Calculated properties

Calculations on IrI2* -> IrI* + I* on IrSi(011) with Si termination, in the b < a < c setting with rev-vdW-DF2 yield a length of the breaking Ir-I bond in the transition state of 3.43 Å, an imaginary frequency of the transition state (magnitude, rigid slab) of 32 cm-1, a net adsorbate charge at the transition state from Bader analysis of -1.25 e and a zero-point vibrational energy correction to the forward reaction barrier of 0.00 eV.